Computed values

Crystal; Symmetry; Functional; Result; experiment
copper gallium oxide (CuGaO₂); P2₁; r2SCAN; "density 5.76 g/cm³; cohesive energy 4.44 eV/atom"; CuGaO2 (R-3m): density 6.034 g/cm³ (X-ray)
Ca5Rh2Hg; I4/mcm; r2SCAN; "density 4.67 g/cm³; energy above competing phases -5 meV/atom; cohesive energy 3.14 eV/atom; states at Fermi level 0.55 per eV per atom"; -